Pr2Ni2Sn (Immm) by r2SCAN → density ρ 7.89 g cm⁻³, energy above the convex hull of competing phases 48 meV/atom, DOS(E_F) 0.66 per eV per atom
KRaBaPt (P3m1, #156) by r2SCAN → density ρ 4.55 g cm⁻³, energy above the convex hull of competing phases 2 meV/atom, cohesive energy of the solid 3.02 eV/atom, DOS(E_F) 0.55 per eV per atom
TbNi₃B₂ (P6/mmm, #191) by r2SCAN → density ρ 8.93 g cm⁻³, energy above the convex hull of competing phases 76 meV/atom, DOS(E_F) 0.63 per eV per atom
LaCo₂B₂ (I4/mmm, #139) by r2SCAN → density ρ 7.01 g cm⁻³, energy above the convex hull of competing phases -64 meV/atom, cohesive energy of the solid 5.59 eV/atom, DOS(E_F) 0.40 per eV per atom
ZrCuAl₂ (P4/mmm, #123) by r2SCAN → density ρ 5.34 g cm⁻³, energy above the convex hull of competing phases 77 meV/atom, cohesive energy of the solid 4.64 eV/atom, DOS(E_F) 0.36 per eV per atom
Y₆Th₂N₇ (Fm3̄m, #225) by r2SCAN+rVV10 → density ρ 7.33 g cm⁻³, energy above the convex hull of competing phases 55 meV/atom, cohesive energy of the solid 6.64 eV/atom, DOS(E_F) 0.26 per eV per atom
pure-silica chabazite (SiO₂) by r2SCAN → density ρ 1.51 g cm⁻³, energy above the convex hull of competing phases 21 meV/atom, cohesive energy of the solid 6.45 eV/atom; vs experiment: SiO2 (phase not stated): density = 2.6 g/cm³ (not fused silica), cohesive energy = 433 kcal/mol
Sc₄MgNi₂Pd₂ (I4/mmm, #139) by BEEF-vdW → density ρ 5.53 g cm⁻³, DOS(E_F) 0.76 per eV per atom
alpha-NaVO₃ by r2SCAN → density ρ 2.93 g cm⁻³, energy above the convex hull of competing phases -63 meV/atom, cohesive energy of the solid 5.36 eV/atom; vs experiment: density = 2.91 g/cm³ (α, monoclinic, single crystal, calculated from measured cell, X-ray density)
monoclinic Cu₂SiS₃ by r2SCAN+rVV10 → density ρ 4.04 g cm⁻³, energy above the convex hull of competing phases 3 meV/atom, cohesive energy of the solid 4.27 eV/atom; vs experiment: density = 3.63 g/cm³ (low-temperature)
LaAgSi (P6̄m2, #187) by r2SCAN → density ρ 6.39 g cm⁻³, energy above the convex hull of competing phases 42 meV/atom, cohesive energy of the solid 4.40 eV/atom, DOS(E_F) 0.50 per eV per atom
K₃TeCl (Pnma, #62) by r2SCAN+rVV10 → density ρ 2.44 g cm⁻³, energy above the convex hull of competing phases 39 meV/atom, cohesive energy of the solid 2.92 eV/atom
PtSbS (P2₁3, #198) by r2SCAN+rVV10 → density ρ 9.64 g cm⁻³, energy above the convex hull of competing phases 21 meV/atom, cohesive energy of the solid 4.46 eV/atom, DOS(E_F) 0.41 per eV per atom
LaTe₃ (Cmcm, #63) by rev-vdW-DF2 → density ρ 6.75 g cm⁻³, energy above the convex hull of competing phases -7 meV/atom, DOS(E_F) 0.25 per eV per atom; vs experiment: density = 6.88 g/cm³ (orthorhombic (pseudotetragonal))
KThPt₂ (Pmmn, #59) by r2SCAN+rVV10 → density ρ 10.46 g cm⁻³, energy above the convex hull of competing phases 201 meV/atom, cohesive energy of the solid 5.68 eV/atom, DOS(E_F) 0.38 per eV per atom
TlPbLaF₆ (P6̄, #174) by r2SCAN → density ρ 7.53 g cm⁻³, cohesive energy of the solid 4.83 eV/atom
CaSeO₄·2H₂O (C2/c, #15) by r2SCAN+rVV10 → density ρ 2.83 g cm⁻³, energy above the convex hull of competing phases 3 meV/atom, cohesive energy of the solid 4.08 eV/atom; vs experiment: density = 2.68 g/cm³ (293 K)
defect chalcopyrite CdAl2S4 (I-4) by r2SCAN+rVV10 → density ρ 3.13 g cm⁻³, energy above the convex hull of competing phases -29 meV/atom, cohesive energy of the solid 4.17 eV/atom; vs experiment: density = 3.06 g/cm³ (thiogallate)
HfNF (P2₁/c, #14) by r2SCAN → density ρ 9.45 g cm⁻³, energy above the convex hull of competing phases -56 meV/atom, cohesive energy of the solid 6.86 eV/atom
CeTaC₂ (Pnma, #62) by r2SCAN → density ρ 10.01 g cm⁻³, energy above the convex hull of competing phases -8 meV/atom, cohesive energy of the solid 7.34 eV/atom, DOS(E_F) 0.59 per eV per atom
Na₂TiTeO₆ (P3̄1c, #163) by r2SCAN → density ρ 4.23 g cm⁻³, energy above the convex hull of competing phases 18 meV/atom, cohesive energy of the solid 4.73 eV/atom
TiSe3 (P21/m) by vdW-DF-cx → density ρ 5.74 g cm⁻³, energy above the convex hull of competing phases 4 meV/atom, DOS(E_F) 0.29 per eV per atom
PbV₂O₇ (R3̄, #148) by r2SCAN+U → density ρ 3.96 g cm⁻³, energy above the convex hull of competing phases 30 meV/atom
ScNi₂B₂C (I4/mmm, #139) by r2SCAN → density ρ 5.43 g cm⁻³, energy above the convex hull of competing phases -13 meV/atom, cohesive energy of the solid 6.09 eV/atom, DOS(E_F) 0.54 per eV per atom
naldrettite (Pd₂Sb) by r2SCAN → density ρ 10.53 g cm⁻³, energy above the convex hull of competing phases -2 meV/atom, cohesive energy of the solid 4.03 eV/atom, DOS(E_F) 0.24 per eV per atom; vs experiment: density = 10.694 g/cm³ (naldrettite, calculated from X-ray cell)
Rb2ZnHfO4 (I-4) by r2SCAN → density ρ 5.42 g cm⁻³, energy above the convex hull of competing phases 56 meV/atom, cohesive energy of the solid 4.96 eV/atom
K₂BaSnTe₄ (I4̄2m, #121) by r2SCAN+rVV10 → density ρ 4.77 g cm⁻³, energy above the convex hull of competing phases 2 meV/atom, cohesive energy of the solid 3.35 eV/atom; vs experiment: K2BaSnTe4 (cubic): density = 4.745 g/cm³ (single crystal, calculated from X-ray cell)
CuI (R3m, #160) by r2SCAN → density ρ 5.83 g cm⁻³, energy above the convex hull of competing phases 30 meV/atom, cohesive energy of the solid 2.76 eV/atom; vs experiment: CuI (F-43m): density = 5.63 g/cm³ (298 K), cohesive energy = 124.6 kcal/mol, or 2.702 eV per atom (298 K)
Zr₂Br₆Cl (C2/m, #12) by vdW-DF-cx → density ρ 4.19 g cm⁻³, energy above the convex hull of competing phases 16 meV/atom
KBeSb (P6₃/mmc, #194) by r2SCAN+rVV10 → density ρ 3.45 g cm⁻³, energy above the convex hull of competing phases 20 meV/atom, cohesive energy of the solid 2.89 eV/atom
Mg₂SiS₄ (Fd3̄m, #227) by r2SCAN → density ρ 2.59 g cm⁻³, energy above the convex hull of competing phases 138 meV/atom, cohesive energy of the solid 4.03 eV/atom
ThCuSb₂ (P4/nmm, #129) by PBEsol → density ρ 9.67 g cm⁻³, DOS(E_F) 0.39 per eV per atom